DD-PBE0 on HSE06 geometries run on zinc-blende InP in F-43m, Ga on P's site, charge +3, spin 1/2, about Cs symmetry, nucleus: In with 4 P at 2.53 to 2.63 Å, 3.66 Å from the atom with the most spin, mean of 2 alike (remark: this charge is never the stable one; the isotropic part lacks core polarization) finished: ¹¹⁵In isotropic hyperfine constant = 23.2 MHz, b(¹¹⁵In) (A∥ = a + 2b) = 1.45 MHz